compound; space group; method; magnetic moment per atom [μB per atom]
RaSr3Ti4O12; No. 107; r2SCANh; 0.0
titanium(IV) carbonate (Ti(CO3)2); No. 14; DFT (r2SCAN); 0.0